First-principles data

We ran r2SCAN ΔSCF on r2SCAN+rVV10 geometries on a surface Ta atom (bonded to 5 N, and to F of the adsorbate; 0.5 Å below the adsorbate-free surface's top heavy atom; one of 4 alike) beside reacted SF6 (split into F2S (on Ta) and 4 × F (on Ta)) on TaN(100) (cubic, clean, distorted) (adsorbed at a surface density of 0.65 × 10¹⁴ per cm²) (remark: its lab check passed, but had no case like this; the thin slab distorts; the surface is metastable, as it has a lower form; the slab is probably too thin, so it may be 0.4 eV off; its calibration, in a metal, may not carry over; other products may be lower) and found that its binding energy of the Ta 4f7/2 photoemission line (zero at the Fermi level, calibrated using one measured line) is 24.34 eV.

When a surface Ta atom (bonded to 10 Ta; level with the surface's top heavy atom; one of 16 alike) of clean Ta(110) surface is calculated with RPBE ΔSCF on r2SCAN+rVV10 geometries, the binding energy of the Ta 4f7/2 photoemission line (zero at the Fermi level, calibrated using one measured line) is 21.89 eV and the ΔEB(Ta 4f7/2) relative to the substrate line is 0.33 eV.